Simulation summary

Task: estimate the r²SCAN + SOC result for electrons in YZn3N3 [P63/mmc].
Answer: Seebeck coefficient at 900 K (doping 1e+18 per cm³) -409 μV/K, Seebeck coefficient at 900 K (doping 1e+19 per cm³) -226 μV/K and Seebeck coefficient at 900 K (doping 1e+20 per cm³) -82 μV/K

Task: estimate the HSE06 + SOC result for electron transport in mercury cadmium telluride HgCd4Te5 [R3m].
Answer: Seebeck coefficient at 900 K (doping 1e+18 per cm³) -318 μV/K and Seebeck coefficient at 900 K (doping 1e+19 per cm³) -150 μV/K

Task: estimate the r²SCAN + SOC result for electrons in Cd(OH)Cl [P63mc].
Answer: Seebeck coefficient at 900 K (doping 1e+18 per cm³) -493 μV/K, Seebeck coefficient at 900 K (doping 1e+19 per cm³) -298 μV/K and Seebeck coefficient at 900 K (doping 1e+20 per cm³) -124 μV/K

Q: What does r²SCAN + SOC give for electrons in Bi3InSn2Se8 [C2/m] (remark: The undoped crystal's own electrons and holes change the coefficient by 10 μV/K or more up to 10¹⁹ per cm³ at 300 K, up to 10¹⁹ at 600 K and up to 10²⁰ at 900 K, and the second set's often at heavier doping and lower temperature too. Those values hang on the gap, and on giving electrons and holes the same relaxation time. r2SCAN usually makes a gap too narrow. HSE06 gives these bands a gap of 0.08 eV)?
A: The Seebeck coefficient at 900 K (doping 1e+18 per cm³) is -56 μV/K, the Seebeck coefficient at 900 K (doping 1e+19 per cm³) is -60 μV/K and the Seebeck coefficient at 900 K (doping 1e+20 per cm³) is -72 μV/K.

Q: What does r²SCAN + SOC give for electron transport in zinc tin arsenide [P-4m2] (remark: The undoped crystal's own electrons and holes change the coefficient by 10 μV/K or more up to 10¹⁸ per cm³ at 600 K and up to 10¹⁹ at 900 K, and the second set's often at heavier doping and lower temperature too. Those values hang on the gap, and on giving electrons and holes the same relaxation time. r2SCAN usually makes a gap too narrow. HSE06 gives these bands a gap of 0.42 eV)?
A: The Seebeck coefficient at 900 K (doping 1e+18 per cm³) is -117 μV/K, the Seebeck coefficient at 900 K (doping 1e+19 per cm³) is -172 μV/K and the Seebeck coefficient at 900 K (doping 1e+20 per cm³) is -118 μV/K.

Task: estimate the HSE06 + SOC result for electron transport in Cd5S4Te [R3m].
Answer: Seebeck coefficient at 900 K (doping 1e+18 per cm³) -146 μV/K, Seebeck coefficient at 900 K (doping 1e+19 per cm³) -195 μV/K and Seebeck coefficient at 900 K (doping 1e+20 per cm³) -75 μV/K

Q: What does r²SCAN + SOC give for electron transport in zinc germanium arsenide [P-4m2] (remark: The undoped crystal's own electrons and holes change the coefficient by 10 μV/K or more up to 10¹⁹ per cm³ at 300 K, up to 10²⁰ at 600 K and up to 10²⁰ at 900 K, and the second set's often at heavier doping and lower temperature too. Those values hang on the overlap, and on giving electrons and holes the same relaxation time. r2SCAN can close a real gap)?
A: The Seebeck coefficient at 900 K (doping 1e+18 per cm³) is -13 μV/K, the Seebeck coefficient at 900 K (doping 1e+19 per cm³) is -19 μV/K and the Seebeck coefficient at 900 K (doping 1e+20 per cm³) is -67 μV/K.

Q: What does r²SCAN + SOC give for electron transport in B3Ca5FO9 [Cm]?
A: The Seebeck coefficient at 900 K (doping 1e+18 per cm³) is -573 μV/K, the Seebeck coefficient at 900 K (doping 1e+19 per cm³) is -376 μV/K, the Seebeck coefficient at 900 K (doping 1e+20 per cm³) is -188 μV/K and the Seebeck coefficient at 900 K (doping 1e+21 per cm³) is -48 μV/K.